DFT results

Formula  Symmetry  Theory  Remark  K0 [GPa]
MnFe2MgN  P4/mmm  LDA  doubtful  227
D8m V5Si3  -  r²SCAN  -  208